Computed values

Crystal, Symmetry, Case, Theory, Remark, Result
In on Si's site near the interface of amorphous SiO2 on amorphous InGaZnO4 (model 2), -, "3.0 Å into the amorphous SiO2 from interface 1, at a site bonded to 4 O", HSE06 hybrid DFT, one site in one model; a metastable level; this method missed its lab check, vertical level above valence band of amorphous InGaZnO4 (charge 0 to -1) 2.80 eV; relaxation energy after the vertical transition (charge 0 to -1) 1.94 eV; mass-weighted displacement ΔQ between the charge states (0/-1) 7.8 amu^½ Å
monoclinic HfO2, P21/c, "Sn on Hf's site next to Sn on Hf's site, charge +1, spin 1/2, about C1 symmetry", r²SCAN on HSE06 geometries, -, net spin on all the Hf atoms -0.04 electrons; net spin on all the O atoms 1.05 electrons; net spin on all the Sn atoms -0.01 electrons
reaction AlH3(N(CH3)3)* → AlH2(N(CH3)3)* + H* on Al-terminated Al3Ta(110) precovered with 8.6 CH3O per nm², -, surface cell area 1.4 nm², RPBE//rev-vdW-DF2, "an adsorbed state may be short-lived; it may split as it lands; the layer has a lower arrangement that the search missed; the surface itself rearranges; the layer rearranges into a higher form than its reference, and a lower one may exist; only an estimate, as no saddle converged; the reactant is unbound in this method, so this means little", activation barrier from the adsorbed reactant 1.37 eV
wurtzite Zn0.67Mg0.33O(0001) film sandwiched between C-terminated TiC(111) electrodes under short-circuit conditions, -, "8 cation planes, zigzag-chain ordering, coherently strained B1 TiC, single domain, planes numbered from the P-tail interface", r²SCAN+rVV10, not checked against measurements; the electrode is strained by up to 6.1%; an electrode reconstructed; an interface reacted, out-of-plane polar cation-anion offset in cation plane 7 0.62 Å; out-of-plane polar cation-anion offset in cation plane 8 -1.13 Å
4H-SiC, -, "point defect Au_i, 4H polytype, charge 0, spin 1/2, about C1 symmetry, nucleus: C with 3 Si at 1.81 to 1.90 Å and 1 Au at 2.01 Å, 2.43 Å from the atom with the most spin", r²SCAN on HSE06 geometries, this charge is never the stable one; in a test radical the isotropic part was over 25% off the all-electron value, isotropic ¹³C hyperfine coupling a 29.7 MHz; axial ¹³C hyperfine coupling b (A∥ = a + 2b) 7.65 MHz
GaAs, -, "Ga_As–V_As center, charge state +1", r2SCAN meta-GGA, -, Bader charge of Ga (one atom 3.5 Å from the defect's centre) 0.45 e; Bader charge of As (mean over 2 atoms 5.0 Å from the defect's centre) -0.66 e; Bader charge of Ga (one atom 5.0 Å from the defect's centre) 0.59 e; Bader charge of As (mean over 2 atoms 5.1 Å from the defect's centre) -0.66 e; Bader charge of As (one atom 5.3 Å from the defect's centre) -0.64 e; Bader charge of As (mean over 2 atoms 5.6 Å from the defect's centre) -0.65 e
"Hf0.5Zr0.5O2:Sr (Pca2₁, 3.12% cation-site substitution, 1.56% of O sites vacant for charge balance)", -, "Zr16Hf15SrO63 SQS supercell, one configuration, matched to the polar phase's (001) plane at 0% biaxial strain, own lowest-energy orientation", DFT (PBEsol), not checked against measurements, shortest edge of the pseudocubic cell 5.040 Å; middle edge of the pseudocubic cell 5.080 Å; longest edge of the pseudocubic cell 5.253 Å
amorphous In-Ga-Zn-O (In:Ga:Zn = 2:1:2), -, metal with a share of the trapped electrons at an O vacancy (charge 0), r²SCAN ΔSCF, not checked against measurements; a learned potential made the glass; some sites may ionize in a larger cell; some sites include a lasting rearrangement of the glass, "core-level Zn 2p binding-energy shift (relative to its element's mean in the defect-free film, mean over 12 sites where that is Zn) 0.10 eV; core-level Zn 2p binding-energy shift (relative to its element's mean in the defect-free film, lowest of 12 sites where that is Zn) -0.26 eV; core-level Zn 2p binding-energy shift (relative to its element's mean in the defect-free film, highest of 12 sites where that is Zn) 0.51 eV; scatter (1σ) of the core-level Zn 2p binding-energy shift (over 12 sites where that is Zn) 0.25 eV"
reaction Ti(CH3)Cl3* → TiCl3* + CH3* on Si-terminated C54-TiSi2(111) precovered with 17.6 Ti per nm², -, surface cell area 1.36 nm², harmonic transition-state theory on r²SCAN+rVV10//rev-vdW-DF2, "the same calculation in rev-vdW-DF2 missed its lab check on clean surfaces' barriers; may be too fast, as any rise to the separated fragments isn't counted", log10 of the reaction probability per collision from the gas (300 °C) 0.0
bixbyite In2O3, -, "point defect Ca_In, indium site having 6 oxygen neighbours, mean distance 2.18 Å, excess of spin-up over spin-down worth 1 μB at charge 0 and 0 μB at charge -1", DD-r²SCAN, the same atoms are lower as another defect, transition level above valence band (0/-1) 1.15 eV; transition level below conduction band (0/-1) 2.37 eV
the aqueous cleavage of the Si-Sb bond of Si(OH)3-SbH2 (a cluster model of antimony-doped silicon) by HF, -, "3 further explicit waters, etchant at 1 mol/L, associative path", ωB97M-V/C-PCM//B3LYP-D4, this method missed its lab check; the change with temperature is unreliable, "log10 of the Eyring rate per bond in s⁻¹ (80 °C, 1 mol/L of etchant) 1.5"
cubic InP, F-43m, "Ni_In at the In core of the perfect 60° dislocation, Burgers vector 1/2⟨110⟩, line along ⟨110⟩, glide plane (111), core structure: glide set, with a 5/7 ring and a single period, one defect per 16.7 Å of line", HSE06 on r²SCAN geometries, the same calculation in r2SCAN missed its lab check in Si, "binding energy to the dislocation (positive if they attract, Fermi level 0.24 eV above the valence band) 0.99 eV; binding energy to the dislocation (positive if they attract, Fermi level 1.2 eV above the valence band) 0.47 eV"